Simulation summary

CdZnS2 (space group P3m1)
functional: Stillinger-Weber (force field)
volume per atom: 22.1 Å³/atom

Sb2Se2Te, freestanding sheet, -1.5% in-plane biaxial strain
functional: DFT (PBEsol)
remark: doubtful
E_vac − E_CBM: 4.52 eV

VSn2S5Se (space group P3m1), [1-100] axis strained uniaxially by -0.8%
functional: rev-vdW-DF2
net spin moment: 0.11 μB per atom

Zn2SbTaAs4 (space group Pmm2)
functional: DFT (PBEsol)
volume per atom: 24.7 Å³/atom

TiNbC2 (space group P4/mmm)
functional: DFT (PBEsol)
volume per atom: 10.5 Å³/atom

L12-ordered AuNi3
functional: DFT (PBE)
remark: doubtful
DOS within ~0.2 eV of E_F: 1.687 states/eV per atom

NiCuAl3 (space group P3m1), sheared by +1.2% between the [1-100] and [0001] axes
functional: PET-OMAD-S (machine-learned potential)
total energy per atom referenced to zero strain: 0.491 meV per atom
shearing stress (τ): 0.904 GPa

MoC (space group P3m1)
functional: DFT (PBEsol)
DOS within ~0.4 eV of E_F: 0.439 states/eV per atom

NiAsTe (space group Immm)
functional: vdW-DF-C09
formation energy per atom: 0.05 eV/atom

FeCoPtNi (space group Pmm2), [010] axis strained uniaxially by +1.6%
functional: DFT (PBEsol)
a-axis lattice constant: 2.598 Å
b lattice parameter: 3.562 Å
lattice constant c: 5.179 Å
D_calc: 12.77 g/cm3
mean nearest-neighbour (NN) spacing: 2.503 Å
minimum first-shell distance around Fe: 2.514 Å

BaZnF2Cl2 (space group R-3m)
functional: PET-MAD-S 1.6+D3(BJ) (machine-learned potential)
remark: without LO-TO splitting
highest-frequency Γ mode without LO–TO splitting: 442 1/cm

ordered InSe0.5S0.5, freestanding sheet
functional: optB88-vdW
remark: doubtful
E_vac − E_CBM: 4.67 eV